Simulation summary

SnHg$_3$S$_4$ (space group P$\bar{4}$3m) | DFT-LDA | m$_e$* 0.29 mₑ
RbLiPtF$_6$ (space group P312) | r2SCAN meta-GGA | ΔH$_f$ -2.34 eV per atom
WGe5C6 (space group C222), at 6 GPa | r2SCAN meta-GGA | first-shell Ge bond distance (max.) 1.990 Å | volume change -3.045 %
Mn$_3$FeNi$_2$ (space group P4/mmm), -1.5% (110) biaxial strain | BLYP (remark: doubtful: the cells may be in different spin or electronic states, so their differences needn't come from the stated change) | density of states within about 0.2 eV of the Fermi energy 0.873 states/eV per atom | spin polarization ratio near the Fermi energy 11.59 % | highest spin magnetic moment among all atomic sites 3.395 μB
Cd2Si2Bi3Sb (space group C2) | DFT (PBEsol) (remark: without LO-TO splitting) | ω$_{max}$(Γ) 304 cm^-1
BaAgGaSn2 (space group I-4m2) | r2SCAN meta-GGA | density of states within about 0.2 eV of the Fermi energy 0.300 states/eV per atom | orientationally averaged unscreened plasma frequency 3.163 eV | ab-plane unscreened plasma frequency 3.379 eV | intraband plasma energy for polarisation parallel to the c axis 2.677 eV | ⟨ρλ⟩ (orientational average) 34.48 10⁻¹⁶ Ω m² | ρ$_{0λ}$ within the basal plane 30.43 10⁻¹⁶ Ω m²
InGaBP$_3$ (space group P6$_3$mc) | HSE12 | calculated lowest direct bandgap 0.935 eV
Hf$_3$C$_2$F (space group P$\bar{3}$m1), constrained to the Hf$_3$C$_2$N lattice | r2SCAN meta-GGA | lowest q = 0 optical phonon frequency ν$_{opt}$ (minus sign if imaginary) 101.8 cm^-1
ordered In$_{0.5}$Ga$_{1.5}$SSe$_2$ (space group Cm) | r2SCAN meta-GGA | average volume per atom 29.2 Å³ per atom
HfAgGa (space group P$\bar{6}$m2) | r2SCAN meta-GGA | lowest q = 0 optical phonon frequency ν$_{opt}$ (minus sign if imaginary) 85.24 cm^-1
TiRh3 (space group Pm-3m), +3% uniaxial strain along [001] | HSE06 hybrid DFT | calculated VBM–CBM gap 0.00 eV; vs measured: unstrained TiRh3 (Pm-3m): band gap 0 eV (a metal, no gap)
HfIr$_2$Ga (space group I4/mmm) | r2SCAN meta-GGA | density of states within about 0.2 eV of the Fermi energy 0.205 states/eV per atom | Fermi velocity averaged over the Fermi surface 9.349 10⁵ m/s